{"compound": "β-PbO", "space_group": "Pbcm", "system": "sheet, 2 layers", "method": "r²SCAN+rVV10", "electron affinity (EA) [eV]": 2.20}